Calculated properties

Crystal & System & Functional & Mean length of its N-Mo bonds to the surface (before the kick) [Å] & Bader charge of the kicked N (before the kick) [e] & Mean Bader charge of the Mo bonded to it (before the kick) [e] \\
\hline
(110) surface of molybdenum, initially bare, with 14.3 nitrogen atoms added per square nanometer & recoil ejection of N from the surface, outermost surface N, 2-fold coordinated to Mo, kicked straight out along the normal, lateral cell area 0.84 nm², 0 K & r2SCAN & 1.88 & -1.03 & 1.38 \\